First-principles data

β-Si3N4(0001) with 6.0 NH2 and 6.0 NH per nm², Si atom (in Cl5H5HfN3Si2; bonded to 2 N, 2 Cl and Si) of the adsorbed product of the step Hf-N-H* + Si2Cl6 → Hf-N-Si(SiCl3)Cl2* + HCl (earlier: HfCl4 binds at N-H and loses Cl as HCl, then NH3 replaces the grafted group's Cl with NH2, releasing HCl (three times); SiCl3 = trichlorosilyl), coverage 0.67 per nm² / PBEsol ΔSCF on r²SCAN+rVV10 geometries (remark: not checked against measurements; the product may have lower forms) / ΔEB(Si 2p3/2) relative to Si coordinated by 3 Cl and one Si in Si2Cl6 gas: -4.22 eV
bare monoclinic-phase HfO2 (001) substrate, Si atom (bonded to N and 3 C) of intact adsorbed SiMe3(NMe2), areal coverage of 0.95 per square nanometer / r²SCAN ΔSCF on r²SCAN+rVV10 geometries (remark: not checked against measurements; the surface is metastable, as it has a lower form; a bond of the surface opens) / Si 2p3/2 binding energy shift with respect to Si bound to one N and 3 C in gaseous (dimethylamino)trimethylsilane: 0.68 eV / ΔEB^IS(Si 2p3/2) with respect to Si bound to N and 3 C in gaseous DMATMS: 1.75 eV / ΔEFS(Si 2p3/2) relative to Si bonded to N and 3 C in gaseous (dimethylamino)trimethylsilane: -1.07 eV